{"formula": "ScGe2SbSe5", "case": "antimony-site cadmium in a sheet, 1 of 4 replaced", "xc": "DFT-PBE", "substitution energy [eV]": -0.43}
{"formula": "C54 titanium disilicide", "case": "titanium-site scandium, 1 of 12 replaced", "xc": "DFT-PBEsol", "substitution energy [eV]": 0.77}
{"formula": "cubic In4N3P", "sg": "No. 215", "case": "phosphorus-site sulfur, 1 of 4 replaced", "xc": "DFT-PBEsol", "remark": "doubtful", "substitution energy [eV]": -1.38}
{"formula": "cubic In3Lu", "sg": "No. 221", "case": "lutetium-site scandium, 1 of 8 replaced", "xc": "PET-OMat-S (machine-learned potential)", "substitution energy [eV]": 0.13}
{"formula": "Ni3Ti-type Pt3Hf", "case": "hafnium-site yttrium (site 1 of 2), 1 of 8 replaced", "xc": "PET-OMAD-S (machine-learned potential)", "substitution energy [eV]": 0.34}
{"formula": "NiCuAl2", "sg": "P2/m", "case": "Zn substituting for Al (next to 6 Al, 2 Cu and 4 Ni), 1 in 16", "xc": "DFT-r2SCAN", "remark": "doubtful: it includes the strain energy of another functional's geometry", "substitution energy [eV]": 0.38}
{"formula": "C15b Ni4MgCa", "case": "magnesium-site indium, 1 of 4 replaced", "xc": "MACE-MPA-0 (machine-learned potential)", "substitution energy [eV]": -0.06}
{"formula": "SiS2", "case": "In substituting for Si in a sheet, 1 in 8", "xc": "PET-OMat-S (machine-learned potential)", "substitution energy [eV]": 1.33}
{"formula": "C15 V2Zr", "case": "vanadium-site tantalum, 1 of 16 replaced", "xc": "RPBE", "remark": "doubtful: it includes the strain energy of another functional's geometry", "substitution energy [eV]": 0.01}
{"formula": "Zn2SSe", "sg": "P-4m2", "case": "Al substituting for Zn (next to 4 S), 1 in 16", "xc": "PET-OMAD-S (machine-learned potential)", "substitution energy [eV]": -0.03}
{"formula": "trigonal Sn6C5Ge", "sg": "No. 156", "case": "carbon-site boron (site 5 of 5), 1 of 15 replaced", "xc": "r2SCAN+rVV10", "substitution energy [eV]": -1.07}
{"formula": "NiMg", "sg": "Pm-3m", "case": "Ag substituting for Ni, 1 in 16", "xc": "SevenNet-0 (machine-learned potential)", "substitution energy [eV]": -0.11}
{"formula": "orthorhombic Ga6AsSb5", "sg": "No. 25", "case": "gallium-site zinc (site 1 of 4), 1 of 12 replaced", "xc": "DFT (LDA)", "remark": "doubtful: it includes the strain energy of another functional's geometry", "substitution energy [eV]": 0.37}
{"formula": "rock-salt TiN", "sg": "Fm-3m", "case": "C substituting for N, 1 in 16", "xc": "PET-OMAD-S (machine-learned potential)", "substitution energy [eV]": 1.73}
{"formula": "aluminum antimonide", "case": "aluminum-site gallium, 1 of 16 replaced", "xc": "DFT-PBE", "remark": "doubtful: it includes the strain energy of another functional's geometry", "substitution energy [eV]": 0.08}
{"formula": "rhombohedral VSiC2", "sg": "No. 160", "case": "vanadium-site scandium, 1 of 7 replaced", "xc": "DFT-PBEsol", "substitution energy [eV]": -0.72}
{"formula": "In4Sn3Pb", "sg": "I-42m", "case": "Bi substituting for Pb, 1 in 4", "xc": "DFT (LDA)", "remark": "doubtful: it includes the strain energy of another functional's geometry", "substitution energy [eV]": -0.19}
{"formula": "rhombohedral Zr2Hf2CN3", "sg": "No. 166", "case": "zirconium-site tantalum, 1 of 8 replaced", "xc": "PET-OMat-S (machine-learned potential)", "substitution energy [eV]": 1.76}
{"formula": "monoclinic Pt3TiSSe7", "sg": "No. 6", "case": "selenium-site tellurium (site 2 of 7), 1 of 14 replaced", "xc": "DFT-r2SCAN", "remark": "doubtful: it includes the strain energy of another functional's geometry", "substitution energy [eV]": 0.28}
{"formula": "trigonal AlGa2AsSb2", "sg": "No. 156", "case": "antimony-site silicon (next to 3 Al and 1 Ga), 1 of 8 replaced", "xc": "optB88-vdW", "remark": "doubtful: it includes the strain energy of another functional's geometry", "substitution energy [eV]": 0.81}
{"formula": "monoclinic Ge3SSeTe", "sg": "No. 8", "case": "germanium-site silver (next to 3 Se and 3 Te), biaxial ε_∥ = -1.5% on (11-20), doping level 1/12", "xc": "PET-MAD-S 1.6 (machine-learned potential)", "substitution energy [eV]": -0.33}
{"formula": "monoclinic SnGe3C4", "sg": "No. 6", "case": "germanium-site aluminum (site 1 of 3), 1 of 12 replaced", "xc": "PBE+D3(BJ)", "remark": "doubtful: it includes the strain energy of another functional's geometry", "substitution energy [eV]": -0.77}
{"formula": "Ge5Si3", "sg": "P3m1", "case": "B substituting for Si (site 3 of 3), 1 in 12", "xc": "SevenNet-0 (machine-learned potential)", "substitution energy [eV]": 1.28}
{"formula": "trigonal Si2CGe", "sg": "No. 156", "case": "carbon-site boron, 1 of 9 replaced", "xc": "DFT-r2SCAN", "remark": "doubtful: it includes the strain energy of another functional's geometry", "substitution energy [eV]": -1.59}
{"formula": "monoclinic PtSTe", "sg": "No. 8", "case": "tellurium-site phosphorus (site 2 of 3), 1 of 12 replaced", "xc": "DFT-PBEsol", "substitution energy [eV]": 0.02}
{"formula": "BiSb3Se6", "case": "antimony-site cadmium (site 1 of 3) in a sheet, 1 of 6 replaced", "xc": "DFT (LDA)", "remark": "doubtful: it includes the strain energy of another functional's geometry", "substitution energy [eV]": 0.02}
{"formula": "Ge2Si", "sg": "Pmn21", "case": "Sn substituting for Ge (next to 3 Ge and 1 Si), 1 in 16", "xc": "PET-OMat-S (machine-learned potential)", "substitution energy [eV]": 0.37}
{"formula": "rhombohedral IrRu5", "sg": "No. 155", "case": "iridium-site copper, 1 of 4 replaced", "xc": "DFT-r2SCAN", "substitution energy [eV]": 1.25}
{"formula": "trigonal WTaS2Se2", "sg": "No. 156", "case": "tantalum-site niobium (next to 3 S and 3 Se), 1 of 6 replaced", "xc": "optB88-vdW", "remark": "doubtful: it includes the strain energy of another functional's geometry", "substitution energy [eV]": 0.06}
{"formula": "HfZr2TaS8", "case": "Lu substituting for Zr (site 1 of 2) in a sheet, 1 in 4", "xc": "DFT-r2SCAN", "substitution energy [eV]": -0.78}
{"formula": "MoSSe", "sg": "P-6m2", "case": "Cl substituting for Se (site 1 of 2), 1 in 12", "xc": "PBE+D3(BJ)", "substitution energy [eV]": 0.76}
{"formula": "monoclinic AlSc5N6", "sg": "No. 10", "case": "nitrogen-site oxygen (site 3 of 4), 1 of 12 replaced", "xc": "r2SCAN+rVV10", "remark": "doubtful: it includes the strain energy of another functional's geometry", "substitution energy [eV]": -2.93}